| compound | space group | case | functional | calculated energy gap [eV] |
|---|---|---|---|---|
| orthorhombic AuGe$_{2}$Zn | Pmn2$_{1}$ | (100) surface plane, 8.0-Å-thick slab | PBE | 0.00 |
| rhombohedral CGeSi$_{2}$ | R3m | (11$\bar{2}$0) surface plane, 5.3-Å-thick slab | revPBE+D3(BJ) | 0.00 |
| monoclinic BiSbTe$_{3}$ | P2$_{1}$/m | freestanding sheet, 1-layer-thick film | HSE06@PBE | 1.26 |
| PtPdMg2 | C2/m | (010) surface, 9.0 Å film | PBE | 0.00 |